{"compound": "zinc-blende BP", "space_group": "F-43m", "system": "Ag on B's site", "method": "DD-RSH-CAM", "remark": "less sure for a partly filled d or f shell; a charge may not be stable", "(2+/+) thermodynamic transition level above the valence band edge [eV]": 0.06, "(2+/+) thermodynamic transition level below the conduction band edge [eV]": 1.89}